DFT results

Within r2SCAN+rVV10, diamond(100)-(2×1), with one H on each dimer atom, after replacing 15.8 H per nm² by F (surface unit cell of 1.01 nm²) (remark: from a provisional projection) is found to have an arithmetic mean of the F-C ICOHP over added F atoms bonded to 1 C of -13.04 eV and an average F–C ICOBI of added F atoms coordinated to 1 C of 0.92.